First-principles data

orthorhombic Be₂CdSe₃ (Fdd2), Se vacancy, 16b site (0.0, 0.26, 0.14) / r2SCAN with HSE06 band edges (remark: further charges may be stable) / number of unpaired electrons in the +2 charge state 0.00 / number of unpaired electrons in the 0 charge state 0.00 / number of unpaired electrons in the -1 charge state 1